Computed values

With GGA-PBE, we obtain for calcium bromide chloride in Pmn2_1, #31 a mass density of 2.72 g cm⁻³, a decomposition energy ΔE_d (compound minus competing phases) of 15 meV/atom and a cohesive energy per atom of 3.82 eV per atom.

Calculations on magnesium cyanamide in I-42d, #122 with GGA-PBE yield a mass density of 1.85 g cm⁻³, a decomposition energy ΔE_d (compound minus competing phases) of 55 meV/atom and a cohesive energy per atom of 5.52 eV per atom.